hexagonal lanthanum hydroxide / r2SCAN / centroid of the La-projected phonon DOS 135 cm-1 / centroid of the O-projected phonon DOS 348 cm-1 / centroid of the H-projected phonon DOS 1559 cm-1
rhombohedral KIn3Cr2O8(OH)6 (space group R-3m) / r2SCAN / centroid of the K-projected phonon DOS 110 cm-1 / centroid of the In-projected phonon DOS 165 cm-1 / centroid of the Cr-projected phonon DOS 447 cm-1 / centroid of the O-projected phonon DOS 427 cm-1 / centroid of the H-projected phonon DOS 1653 cm-1
tetragonal AgMg2InSe4 (space group I-42m) / r²SCAN+rVV10 / centroid of the Ag-projected phonon DOS 73 cm-1 / centroid of the Mg-projected phonon DOS 247 cm-1 / centroid of the In-projected phonon DOS 126 cm-1 / centroid of the Se-projected phonon DOS 142 cm-1
cubic Ho3Au3Sb4 (space group I-43d) / r2SCAN / centroid of the Ho-projected phonon DOS 87 cm-1 / centroid of the Au-projected phonon DOS 90 cm-1 / centroid of the Sb-projected phonon DOS 122 cm-1
orthorhombic neodymium(III) telluride (space group Pnma) / r²SCAN+rVV10 / mean phonon frequency 102 cm-1 / Θ_D from the first moment of the phonon DOS 195 K / widest gap in the phonon density of states 0 cm-1 / vibrational zero-point energy 18.9 meV atom⁻¹ / constant-volume specific heat (Cv, 298 K) 0.182 J g⁻¹ K⁻¹
orthorhombic Ba4TeS3 (space group Cmmm) / r²SCAN+rVV10 / centroid of the Ba-projected phonon DOS 86 cm-1 / centroid of the Te-projected phonon DOS 96 cm-1 / centroid of the S-projected phonon DOS 164 cm-1
tetragonal AgCu2MnS4 (space group I-42m) / r2SCAN / centroid of the Ag-projected phonon DOS 76 cm-1 / centroid of the Cu-projected phonon DOS 129 cm-1 / centroid of the Mn-projected phonon DOS 204 cm-1 / centroid of the S-projected phonon DOS 239 cm-1
alpha-manganese thiogallate / r2SCAN / centroid of the Mn-projected phonon DOS 131 cm-1 / centroid of the Ga-projected phonon DOS 181 cm-1 / centroid of the S-projected phonon DOS 253 cm-1